Calculated properties

ordered Hf₀.₅Zr₀.₅O₂ (space group Pc), pair made of a Sr-on-Hf substitution and a Sc-on-Hf substitution, polar orthorhombic phase, Hf and Zr in alternate (001) planes, charge 0, spin 1/2, about C1 symmetry, nucleus: Sc with 7 O at 2.02 to 2.27 Å, part of the defect, 3.75 Å from the atom with the most spin by PBEsol on HSE06 geometries (remark: not checked against measurements; a lower, rearranged state exists) → scandium-45 quadrupole coupling constant (QCC) 19.9 MHz